Computed values

Formula  Symmetry  Case  Theory  Result
AlHRbSb  R3m  -  DFT (PBEsol)  lowest optical phonon frequency at Γ (imaginary shown as negative) 68.87 cm-1
O3Sr2Zn  C2/c  (001) slab, 11.8 Å slab  r2SCAN+D3(BJ)-ATM  γ_surf 1.24 J/m2